First-principles data

At the r²SCAN on HSE06 geometries level, a Mg-on-B substitution in hexagonal boron nitride (at the measured lattice, charge 0, spin 1/2, about C1 symmetry, nucleus: B with 3 N at 1.41 to 1.47 Å, 3.97 Å from the atom with the most spin) (remark: in a test radical the isotropic part was over 25% off the all-electron value) shows an a_iso(¹¹B) of 1.95 MHz and a ¹¹B anisotropic hyperfine constant b (A∥ = a + 2b) of 2.80 MHz.